{"formula": "Al6As5Sb", "sg": "P3m1", "case": "neutral As vacancy (site 2 of 5), 36-atom cell, from the pure elements", "xc": "PET-OMat-S (machine-learned potential)", "E_f [eV]": 3.54}
{"formula": "Ni2Sc2SnTe", "sg": "R3m, No. 160", "case": "neutral Sn antisite on the Te site (Sn_Te), 24-atom cell, from the pure elements", "xc": "MACE-MPA-0 (machine-learned potential)", "E_f [eV]": 0.54}